HSE06 run on ordered Sc0.125Al0.875N (Cm), Ti atom occupying an Al lattice site (TiAl), chemically ordered alloy, 2a site, 4 N neighbors, mean bond length 1.91 Å (remark: this method missed its lab check on levels) finished: zero-phonon line for hole capture in charge state 0 = 3.48 eV, relaxation energy for hole capture in charge state 0 = 0.82 eV, ⟨ħω⟩ (h⁺ capture, initial q = 0) = 81 meV, Huang–Rhys factor S (lower bound, hole capture, q = 0) = 10.1, classical barrier for nonradiative hole capture in charge state 0 = 2.16 eV, luminescence peak if a centre of charge 0 captures a hole radiatively = 2.66 eV
DD-RSH-CAM run on Ga1 In1 O4 Zn1 (R3m), Na atom occupying a Zn lattice site (NaZn) (remark: a lower state may be missing; this method missed its lab check on levels) finished: zero-phonon transition energy for electron capture by the q = 0 defect = 2.50 eV, d_FC (electron capture, initial charge state 0) = 1.35 eV, average phonon energy ⟨ħω⟩ for electron trapping at a defect of charge 0 = 46 meV, lower bound on the HR factor for electron capture at charge 0 = 29.4, classical ΔE_b for nonradiative electron capture at charge 0 = 0.25 eV, emission maximum assuming radiative electron capture by a center of charge 0 = 1.15 eV
r2SCAN with HSE06 band edges run on ordered Ge0.25Si0.75 (P-4m2), La atom occupying a Si lattice site (LaSi), ordered alloy, Wyckoff position 2g with 2 Si and 2 Ge neighbors at an average distance of 2.38 Å (remark: a charge may not be stable; this method missed its lab check on levels) finished: zero-phonon line for hole capture in charge state -1 = 0.60 eV, relaxation energy for hole capture in charge state -1 = 0.16 eV, ⟨ħω⟩ (h⁺ capture, initial q = -1) = 22 meV, classical barrier for nonradiative hole capture in charge state -1 = 0.30 eV, emission FWHM at 300 K for hole capture in charge state -1 = 0.22 eV
r2SCAN with HSE06 band edges run on monoclinic HfO2, Ar in an interstitial position (Ar_i) (remark: the carriers may be the host's own; a lower state may be missing) finished: zero-phonon transition energy for electron capture by the q = +2 defect = 3.96 eV, d_FC (electron capture, initial charge state +2) = 3.37 eV, average phonon energy ⟨ħω⟩ for electron trapping at a defect of charge +2 = 53 meV, lower bound on the HR factor for electron capture at charge +2 = 63.8, classical ΔE_b for nonradiative electron capture at charge +2 = 0.03 eV
HSE06 run on tetragonal PbTiO3, Cr in an interstitial position (Cr_i) (remark: a lower state may be missing; a less sure level; this method missed its lab check on levels) finished: zero-phonon transition energy for electron capture by the q = +3 defect = 2.32 eV, d_FC (electron capture, initial charge state +3) = 0.59 eV, average phonon energy ⟨ħω⟩ for electron trapping at a defect of charge +3 = 62 meV, lower bound on the HR factor for electron capture at charge +3 = 9.6, classical ΔE_b for nonradiative electron capture at charge +3 = 1.26 eV, emission maximum assuming radiative electron capture by a center of charge +3 = 1.73 eV
r2SCAN with HSE06 band edges run on zinc blende GaP (F-43m), Si in an interstitial position (Si_i) (remark: a lower state may be missing; the guest may have taken a host atom's site) finished: zero-phonon transition energy for electron capture by the q = +1 defect = 1.36 eV, d_FC (electron capture, initial charge state +1) = 1.15 eV
HSE06 run on rutile MgF2, As atom occupying a Mg lattice site (AsMg) finished: zero-phonon line for hole capture in charge state 0 = 6.15 eV, relaxation energy for hole capture in charge state 0 = 2.43 eV, ⟨ħω⟩ (h⁺ capture, initial q = 0) = 46 meV, Huang–Rhys factor S (lower bound, hole capture, q = 0) = 53.0, classical barrier for nonradiative hole capture in charge state 0 = 1.42 eV, luminescence peak if a centre of charge 0 captures a hole radiatively = 3.72 eV
DD-RSH-CAM run on ferroelectric LiTaO3 (R3c), Cl on O's site (remark: this method missed its lab check on levels) finished: zero-phonon line for hole capture in charge state 0 = 5.87 eV, relaxation energy for hole capture in charge state 0 = 1.07 eV, ⟨ħω⟩ (h⁺ capture, initial q = 0) = 88 meV, Huang–Rhys factor S (lower bound, hole capture, q = 0) = 12.2, classical barrier for nonradiative hole capture in charge state 0 = 5.40 eV, luminescence peak if a centre of charge 0 captures a hole radiatively = 4.80 eV